Calculated properties

formula  symmetry  system  functional  remark  result
BiSbSeTe<sub>2</sub>  No. 160  -  PET-OMat-S+D3(BJ) (machine-learned potential)  -  elastic constant C<sub>44</sub> 23.63 GPa; Poisson's ratio (Hill) 0.293
La<sub>2</sub>NiZrO<sub>6</sub> (lanthanum nickel zirconium oxide)  No. 148  -  PBEsol  not the ground state  maximum site-projected spin moment 1.556 μB
Mg2HfZrRh2Ga2  P-4m2  P-4m2 order with 67% unlike pairs  HSE06  -  computed E<sub>gap</sub> 0.00 eV
C12H10AgN12  P-1, triclinic  -  r²SCAN  doubtful: it includes the strain energy of another functional's geometry  heat of formation 0.09 eV per atom
PdPtSi2  Pmc21  -  r²SCAN  -  density ρ 9.948 g/cm³; mean nearest-neighbour distance 2.426 Å; a-axis lattice constant 3.542 Å; cell parameter along the b axis 6.044 Å; c-axis lattice parameter 5.577 Å; average distance from the Pd site to its 10 nearest neighbors 2.670 Å
Cs3H2F  Cmcm  -  HSE06  -  heat of formation -1.02 eV per atom
intermetallic FeIr<sub>3</sub>  No. 221  ε_[110] = +2.25%, uniaxial  PBEsol  -  volume 13.5 Å3/atom
In4AlP2Sb3  C2  -  PBEsol  -  average distance from the Al site to its 6 nearest neighbors 2.879 Å
Ti<sub>2</sub>SeS  No. 164  -  r²SCAN+rVV10  -  volume 15.8 Å3/atom
Sn<sub>2</sub>MnTe<sub>2</sub>F<sub>2</sub>  No. 115  -  PBEsol  doubtful: the gap is so narrow that the bands may be inverted  electron band mass 0.32 m_e
Ti4MoC2N3  R3m  -  r²SCAN  -  DOS near E<sub>F</sub> (about ±0.2 eV) 0.383 states/eV per atom
Al<sub>3</sub>Ga<sub>4</sub>N<sub>4</sub>P<sub>3</sub>  No. 44  -  r²SCAN+rVV10  -  longest P–neighbour distance in the first coordination sphere 2.284 Å
intermetallic Ni<sub>6</sub>Ag<sub>2</sub>SnPb<sub>11</sub>  No. 6  -  r²SCAN  -  heat of formation 0.09 eV per atom
PbFCl-type YSF  -  -  B3PW91  -  computed minimum vertical band gap 2.671 eV
CdSiCl<sub>6</sub>  No. 148  -  PBEsol  doubtful  directionally averaged hole effective mass (harmonic mean) 1.702 m_e
D03 Fe<sub>3</sub>Si  -  -  PBEsol  -  incompressibility 229 GPa
intermetallic Mg<sub>2</sub>ScPd<sub>9</sub>  No. 166  pressure: 16 GPa  r²SCAN  -  volume 15.5 Å3/atom
LiBa<sub>4</sub>Ta<sub>3</sub>O<sub>12</sub> (lithium barium tantalum oxide)  No. 229  -  HSE06  -  computed minimum vertical band gap 4.541 eV; median optical transition energy E<sub>med</sub> 10.36 eV
Li<sub>2</sub>RaSiSe<sub>4</sub>  No. 121  cell parameters taken from Li<sub>2</sub>RaGeSe<sub>4</sub>  PBEsol  -  elastic constant C<sub>33</sub> 45.14 GPa; elastic constant C<sub>44</sub> 16.11 GPa; Poisson's ratio (Hill) 0.281; longitudinal wave speed c<sub>L</sub> in a polycrystal 3.468 km s⁻¹; transverse acoustic velocity v<sub>T</sub> in polycrystalline form 1.913 km s⁻¹; θ<sub>D</sub> from the mean sound velocity 214.4 K
Ba2CuAgSb2  P-6m2  -2% uniaxial strain along [11-20]  B3PW91  -  computed minimum vertical band gap 1.167 eV
Mn<sub>2</sub>FeNi<sub>2</sub>CoAl<sub>2</sub>  No. 115  -  AM05  doubtful: it includes the strain energy of another functional's geometry  heat of formation -0.31 eV per atom
C<sub>6</sub>H<sub>9</sub>AlF<sub>3</sub>NO  No. 14  -  r²SCAN+D3(BJ)  -  incompressibility 13 GPa
α-O  No. 12  relaxed from C2/c  rVV10  -  magnetization M 1.00 μ_B/atom
AgIn5  I4/mcm  -  HSEsol  -  volume 24.1 Å3/atom